r2SCAN+rVV10 gives the reaction Si-CH3 + HF → Si-F + CH4 of one molecule with one Si-CH3 bond in hydrogenated amorphous silicon carbon nitride (SiCN:H) with 39 at.% H (model composition Si36N22C28H54) (for cleavage of one typical 1.87 Å bond between the attacked Si center with 1 H and 3 C ligands and a leaving C connected to 3 H and 1 Si at 105, 113 and 114 degrees to that bond) (remark: this method missed its lab check on reaction energies; the glass is a bond-switching model) a reaction Gibbs energy including by-product desorption to the gas phase at 25 °C and 1 bar of each gas of -1.63 eV, a reaction Gibbs energy including by-product desorption to the gas phase at 400 °C and 1 bar of each gas of -1.62 eV and a reaction Gibbs energy including by-product desorption to the gas phase at 900 °C and 1 bar of each gas of -1.56 eV. r2SCAN+rVV10 predicts that P(OMe)3 adsorbed on hydroxylated α-Al2O3(0001), with 15.3 bridging OH per nm² (coverage 0.73 per nm², intact) (remark: not checked against measurements) has an E_ads (negative for stable adsorption) of -0.82 eV. optB86b-vdW predicts that a parallel bilayer of MgCl2 on H-MoTe2 in AbA CaB stacking (stacking notation starts at the bottom, capitals mark anions, common in-plane lattice imposed on the layers) (remark: not checked against measurements) has an electrostatic potential jump from the vacuum below to the vacuum above of 177.6 mV, an interlayer shear frequency ωS in the rigid-layer model of 13.9 cm^-1 and a LB mode frequency (rigid-layer approximation) of 33.3 cm^-1. r2SCAN+rVV10 predicts that the reaction Si-OH + HCl → Si-Cl + H2O of one molecule with one Si-OH bond in amorphous SiO2 containing one OH for every six silicon atoms (simulated as Si36O75H6) (at one 1.62 Å bond picked as typical, with the attacked Si bonded to 4 O, and the leaving O to 1 H and 1 Si at an angle of 122° to the bond, before the molecule comes) (remark: the glass is a bond-switching model) has a QTAIM charge of the attacked Si center of 3.26 e and a net atomic charge of the leaving O from Bader analysis of -1.47 e. r2SCAN ΔSCF on r2SCAN+rVV10 geometries predicts that a C atom (in C5H13O2Si; bonded to 2 H, C and Si) of the adsorbed product of the step O-H* + Si(nPr)(OMe)3 → O-Si(nPr)(OMe)2* + MeOH on α-cristobalite SiO2(101) with 4.9 single silanols per nm² (coverage 0.61 per nm²) (remark: its lab check passed, but had no case like this; the product may have lower forms) has a C 1s core-level binding energy (CLBE, from the surface's pre-adsorption vacuum level, aligned to one measured peak) of 290.21 eV. RPBE predicts that an O vacancy near the interface of SiO2 on Si-strained Si0.75Ge0.25(001) (2.0 Å into the amorphous SiO2 from interface 1, total charge 0, reaction: Si-Si + H2O → Si-OH + H-Si) (remark: one path at one site in one model; not checked against measurements) has a forward activation energy of 1.13 eV, an ETS − EFS of 1.86 eV and a reaction energy (negative = exothermic) of -0.73 eV. transition-state theory on optB88-vdW//r2SCAN+rVV10 gives the reaction O-H* + Hf(MeCp)2Me(OMe) → O-Hf(MeCp)2(OMe)* + CH4 (Hf(MeCp)2Me(OMe) = methoxo(methyl)bis(methylcyclopentadienyl)hafnium) at a full inhibitor layer of acetic acid (bound by AcOH + OH* → C2H3O2* + H2O; 6.7 per nm²), less one molecule per cell, on amorphous HfO2 with 6.7×10¹⁴ OH/cm² (lateral cell area 1.19 nm², under 10 Pa of gas) (remark: not checked against measurements; a lower path may exist; a spectator ligand has slipped on or left its metal; a surface atom is drawn up, over an unknown barrier; an unconfirmed saddle; one patch of a glass that a learned potential made; with estimated vibrations) a log10 of the net rate per site in s⁻¹ at 150 °C, ignoring competing reactions of -13.2, a log10 of the net rate per site in s⁻¹ at 250 °C, ignoring competing reactions of -11.6 and a log10 of the net rate per site in s⁻¹ at 350 °C, ignoring competing reactions of -10.5. PBE0-D3(BJ)/SMD//B3LYP-D4 gives the aqueous reaction H3PO4 + [Al(OH)3(NH2)]⁻ → NH3 + [P(O)(OH)2(OAl(OH)3)]⁻ (non-ionized species at 1 mol·L⁻¹ in pure water, solvent not modeled explicitly) (remark: checked against only a few measurements) a reaction Gibbs energy ΔrG at 25 °C of -133.7 kJ mol⁻¹. hybrid DFT (HSE06) gives a substitutional cobalt impurity in diamond-cubic Ge (Fd-3m, No. 227) (M_tot = 2 μ_B at q = -1, M_tot = 3 μ_B at q = -2) (remark: this level is far from its measurements) a transition level ε(−/2−) measured from the VBM of 0.30 eV and a transition level ε(−/2−) measured down from the CBM of 0.49 eV. When Ge (Fd-3m) is measured, the defect level above the valence band is 0.25 eV (for Co, double acceptor, first ionization level) and the defect level below the conduction band is 0.3 eV (for Co, double acceptor, A2- state). PBE0-D3(BJ)//ωB97X-D3(BJ) gives the gas-phase dissociative ionization e⁻ + Si(OH)(OtBu)3 → Si(OH)(OtBu)2 + OtBu⁺ (rearranged) + 2 e⁻ (remark: not checked against measurements) a reaction threshold energy from thermochemistry at 0 K of 11.05 eV. TASK on r2SCAN geometries gives Se-doped InP (F-43m, 6.1×10²⁰ cm⁻³, 3.12% of P sites substituted) (ordered neutral dopants, r2SCAN+rVV10 lattice parameters of the pristine host, spin-orbit coupling neglected) (remark: not checked against measurements) a free-electron-to-donor ratio n/ND of 1. r2SCAN with HSE06 band edges gives substitutional chlorine on the arsenic site in zinc-blende BAs (optimal growth conditions for doping, Cl at -1.41 eV and As at 0 eV on a chemical-potential scale where the pure elements are 0) (remark: a lower state may be missing; not checked against measurements) an E_f(q = 0, EF = E_VBM) of 5.52 eV and a defect formation energy at mid-gap of 5.52 eV. PBEsol on rescaled r2SCAN geometries predicts that an unsupported nanowire of diameter 0.61 nm with its axis along [111], made of Al3 Sc1 (Pm-3m, No. 221) (12 atoms/cell, cell formula Al9Sc3) (remark: functionals differ widely on its moments) has a maximum atomic magnetic moment of 0.12 μB, a lowest site magnetic moment (largest moment taken as positive) of 0.00 μB and a summed site magnetic moments Σm_i per 12-atom cell of 0.48 μB. r2SCAN on r2SCAN+rVV10 geometries predicts that a Cl atom (in Cl3Ti; bonded to Ti, and to Mo of the surface) of the adsorbed product of the step TiCl4 → TiCl3* + Cl* on uncovered (110) face of molybdenum (at a coverage of 0.89/nm²) (remark: the product may have lower forms) has a Bader charge on Cl in the ground state of -0.67 e, a Bader charge on core-ionised Cl, counting the hole's positive charge of -0.09 e and a Bader electron gain ΔN of the adsorbate in response to core ionization (overestimates the transferred charge) of 0.63. harmonic transition-state theory on rev-vdW-DF2 gives the reaction CH3N* → CH3* + N* on Al-terminated Al3Ti(110) (remark: this method missed its lab check on barriers) a log10 of the rate constant of the forward reaction in s⁻¹ at 200 °C of -4.9, a log10 of the rate constant of the forward reaction in s⁻¹ at 300 °C of -1.7, a log10 of the rate constant of the forward reaction in s⁻¹ at 400 °C of 0.6 and a lg(k_rev/s⁻¹) at 300 °C, site-normalised, unit coverages of -2.4. hybrid DFT (HSE06) gives substitutional strontium on the zirconium site in m-ZrO2 (ground-state configuration in each charge state) (remark: not checked against measurements) a lowest principal value of the defect elastic dipole, q = -2, Fermi energy at the valence-band maximum (expansion positive) of 10.6 eV, an intermediate principal value of the elastic dipole tensor (positive = expansive) for charge state -2, Fermi level at the VBM of 18.0 eV and an elastic dipole tensor, max. principal value (q = -2, EF at VBM, > 0 for expansion) of 25.4 eV. DFT (r2SCAN) gives a Zn atom (bonded to 4 O; 2.65 Å from the defect) at interstitial H (charge -1; as a hydroxyl; nearest metals Zn at 2.5 Å, Zn at 2.5 Å, Zn at 2.6 Å, Ga at 2.7 Å and In at 2.8 Å) in amorphous In-Ga-Zn-O (In:Ga:Zn = 1:1:2) (remark: not checked against measurements; a learned potential made the glass; metals trap two of the electrons, and in HSE06 such forms are almost never as stable as charge +1; includes a lasting rearrangement of the glass; without the cell's charged background, about 0.2 eV higher per unit of positive charge; with the core hole its sign may differ) a ΔEB(Zn 1s, initial state) with respect to the pristine-film Zn average of -0.51 eV and a Zn 1s binding energy shift in the initial-state approximation, relative to the same atom without the defect of -0.37 eV. r2SCAN+rVV10 gives the reaction Cl* + H* → HCl(g) (recombinative desorption) at neighbouring atoms of two dimers in one row (Si-Cl and Si-H) on otherwise uncovered Si(001)-2×1 surface, one C atom buried just below the reacting site (2.36 nm² slab cell) (remark: a bare dimer is flat rather than buckled in some state; a state with two lone dangling bonds may have a lower, spin-polarized form) a change in zero-point energy on reaction to the separated products of -0.09 eV. scalar-relativistic r2SCAN gives an isolated pair of neutral Sn and Tl atoms (lowest electronic state found, classical scattering by the repulsive part of the potential, by centre-of-mass energy) (remark: not checked against measurements) a σm at 100 eV of 5.87 Å², a σm at 300 eV of 3.91 Å², a σm at 1000 eV of 2.26 Å² and a σm at 3000 eV of 1.27 Å². harmonic transition-state theory on r2SCAN+rVV10//rev-vdW-DF2 predicts that the dissociation of adsorbed CCHCH2CHCCH2CH2CHO into adsorbed CCHCH2CHCCH2CH2CO and H on Ir(111) (remark: the same calculation in rev-vdW-DF2 missed its lab check on barriers) has a log10 of the rate constant of the forward reaction in s⁻¹ at 200 °C of 12.9, a log10 of the rate constant of the forward reaction in s⁻¹ at 300 °C of 13.0, a log10 of the rate constant of the forward reaction in s⁻¹ at 400 °C of 13.0 and a lg(k_rev/s⁻¹) at 300 °C, site-normalised, unit coverages of 3.5. transition-state theory on rev-vdW-DF2//r2SCAN+rVV10 predicts that the reaction HfCl4 → HfCl3* + Cl* at a full inhibitor layer of 3-hexyne (bound by hexyne → C6H9* + ½ H2; 2.7 per nm²) on bare Cu(111) (1.48 nm² cell, gas at 10 Pa) (remark: not checked against measurements; the inhibitors move aside, over an unknown barrier; with estimated vibrations) has an Arrhenius parameter Ea for the rate constant from the adsorbed state at 250 °C of 0.46 eV, a log10 k_fwd (k_fwd in s⁻¹, adsorbed reactant) at 250 °C of 8.7, a log10 kr (reverse reaction, kr in s⁻¹) at 250 °C of 11.2 and a log10 of the gross forward rate per site in s⁻¹ at 250 °C, not corrected for the reverse reaction of 1.6. rev-vdW-DF2 predicts that the reaction of Ru(CH2CHCHCH2)(CO)3(g) with 3/4 CH3CH2OH(g) to form Ru(s), 1/4 CH2CHCHCH2(g), 3/4 CH3CHO(g) and 3 CH2CO(g) (remark: this method missed its lab check, putting depositions too far uphill) has a reaction energy (electronic) of 3.19 eV, a reaction free energy at 200 °C with each gas at 1 bar of 1.13 eV, a reaction free energy at 300 °C with each gas at 1 bar of 0.76 eV and a reaction free energy at 400 °C with each gas at 1 bar of 0.39 eV. r2SCAN+rVV10 with PBEsol's Born charges and ε∞ gives perovskite-structured CaHfO3 (film orientation: (001), biaxial strain: +1%, space group: P21/m, axes: pseudocubic with a ≤ b, single domain, fixed strain, 0 K) (remark: not checked against measurements) a large-signal out-of-plane permittivity over ±1 MV/cm of 22.4, a field-induced polarization perpendicular to the film at 1 MV/cm of 1.90 μC/cm2 and an out-of-plane energy storage density at 1 MV/cm of 0.95 J/cm³. rev-vdW-DF2 with HSE06 band edges gives the chlorine interstitial in alpha-TeO2 (P41212, No. 92) (using elemental reference phases for the atomic chemical potentials) (remark: a lower state may be missing; not checked against measurements) a defect formation energy at mid-gap of 1.68 eV and a favoured charge state with the Fermi energy at the middle of the band gap of -1 e.